Compound; System; Theory; Remark; Band composition (share of the assigned motion) [%]
SiO₂(101) (α-cristobalite, 4.9 single silanols/nm²); "band of the skeletal bend at N bonded to two C and Hf (mixed with the Hf-N stretch of N bonded to two C and Hf; the higher in wavenumber of 2 such; one mode per cell) at the reacting site after the step O-H* + Hf(NEtMe)4 → O-Hf(NEtMe)3* + HNEtMe, 1.6 nm² per periodic cell"; r²SCAN+rVV10; the product may have lower forms; 34
otherwise H-saturated Si(110) surface; "band of the bend of SiH bonded to three Si (mixed with the twist of SiH2 bonded to C and Si; 5 modes per cell) at the reacting site before the step SiH2CH3* → SiH* + CH4(g) (at two bonded surface atoms (Si-SiH2CH3 and Si-H)), 1.3 nm² per periodic cell"; r²SCAN+rVV10; -; 77